Calculations on a neutral vacancy on the Al sublattice (site 2 of 3) in FeIr<sub>4</sub>Al<sub>3</sub> (space group #123) (vs. pure elements, 32 atoms/cell) with MACE-MPA-0 (machine-learned potential) yield a defect formation enthalpy ΔH<sub>f</sub> of 3.1 eV.

Calculations on a neutral C vacancy (site 1 of 2) in Zr6C3O2 (space group C2/m) (33-atom cell, from the pure elements) with HSE06 (remark: doubtful: it includes the strain energy of another functional's geometry) yield a defect formation enthalpy ΔH<sub>f</sub> of 3.0 eV.